DFT results

r2SCAN shifted to the HSE06 gap run on LiAgGeO3 in Pnma finished: refractive index in the long-wavelength limit = 2.07, high-frequency dielectric constant = 4.27, 589 nm refractive index = 2.13, birefringence Δn at long wavelengths = 0.100, Δn at 589 nm = 0.116, direct absorption onset at α = 1 μm⁻¹ = 3.61 eV
r2SCAN shifted to the HSE06 gap run on GeV4Se4S4 in F-43m, #216 finished: refractive index in the long-wavelength limit = 3.64, high-frequency dielectric constant = 13.3, 589 nm refractive index = 3.72, direct absorption onset at α = 1 μm⁻¹ = 0.78 eV, calculated excess of the optical onset over the energy gap = 0.03 eV, direct absorption onset at α = 10 μm⁻¹ = 1.03 eV
r2SCAN+U shifted to the HSE06 gap run on strontium manganese oxide (Sr2MnO4) in P21/c, #14 finished: refractive index in the long-wavelength limit = 1.95, high-frequency dielectric constant = 3.80, 589 nm refractive index = 2.03, birefringence Δn at long wavelengths = 0.084, Δn at 589 nm = 0.090, direct absorption onset at α = 1 μm⁻¹ = 2.50 eV
r2SCAN+rVV10 shifted to the HSE06 gap run on C30H32N2 in P-1, #2 finished: refractive index in the long-wavelength limit = 1.74, high-frequency dielectric constant = 3.03, 589 nm refractive index = 1.78, birefringence Δn at long wavelengths = 0.181, Δn at 589 nm = 0.200, Abbe's number = 28
r2SCAN+U shifted to the HSE06 gap run on Fe2(SeO3)3 (ferric selenite) in P63/m, #176 finished: refractive index in the long-wavelength limit = 1.96, high-frequency dielectric constant = 3.86, 589 nm refractive index = 2.03, birefringence Δn at long wavelengths = 0.111, Δn at 589 nm = 0.124, Abbe's number = 18
r2SCAN+rVV10 shifted to the HSE06 gap run on RuS3Cl8 in P-1 finished: refractive index in the long-wavelength limit = 2.20, high-frequency dielectric constant = 4.84, 589 nm refractive index = 2.34, birefringence Δn at long wavelengths = 0.088, Δn at 589 nm = 0.114, Abbe's number = 11
r2SCAN shifted to the HSE06 gap run on actinium copper aluminum oxide (Ac3Cu2AlO9) in P-3m1, #164 finished: refractive index in the long-wavelength limit = 2.72, high-frequency dielectric constant = 7.40, 589 nm refractive index = 3.67, birefringence Δn at long wavelengths = 0.015, Δn at 589 nm = 0.338, direct absorption onset at α = 1 μm⁻¹ = 2.05 eV
r2SCAN shifted to the HSE06 gap run on barium yttrium bismuth oxide (Ba10YBi9O30) in P-1, #2 finished: refractive index in the long-wavelength limit = 2.62, high-frequency dielectric constant = 6.89, 589 nm refractive index = 2.53, birefringence Δn at long wavelengths = 0.073, Δn at 589 nm = 0.446, direct absorption onset at α = 1 μm⁻¹ = 1.49 eV
r2SCAN shifted to the HSE06 gap run on potassium indium sulfide (KIn5S8) in C2/m, #12 finished: refractive index in the long-wavelength limit = 2.49, high-frequency dielectric constant = 6.18, 589 nm refractive index = 2.67, birefringence Δn at long wavelengths = 0.058, Δn at 589 nm = 0.076, direct absorption onset at α = 1 μm⁻¹ = 2.69 eV
r2SCAN+rVV10 shifted to the HSE06 gap run on rubidium actinium neptunium sulfide (Rb3Ac3NpS8) in R-3m, #166 finished: refractive index in the long-wavelength limit = 2.00, high-frequency dielectric constant = 4.01, 589 nm refractive index = 2.07, birefringence Δn at long wavelengths = 0.118, Δn at 589 nm = 0.141, Abbe's number = 19
r2SCAN shifted to the HSE06 gap run on iron germanide (Fe2Ge3) in P-4c2, #116 finished: refractive index in the long-wavelength limit = 6.06, high-frequency dielectric constant = 36.7, 589 nm refractive index = 4.65, birefringence Δn at long wavelengths = 0.019, Δn at 589 nm = 0.674, direct absorption onset at α = 1 μm⁻¹ = 0.46 eV
r2SCAN shifted to the HSE06 gap run on BaZrF6 (barium hexafluorozirconate) in R-3, #148 finished: refractive index in the long-wavelength limit = 1.55, high-frequency dielectric constant = 2.39, 589 nm refractive index = 1.56, birefringence Δn at long wavelengths = 0.034, Δn at 589 nm = 0.035, Abbe's number = 85